Computed values

compound & system & theory & length of the Si–O bond to the leaving group [angstrom] & imag. freq. (abs. value) [cm-1] \\
\hline
TS2 for Si–O bond cleavage in Si(OH)$_{2}$F-OSi(OH)$_{3}$ (SiO$_{2}$ cluster model) by aqueous OH⁻ & no further explicit waters, etchant at 1 mol/L, associative path; at this point: Si-O breaks & B3LYP-D4/C-PCM & 2.430 & 115 \\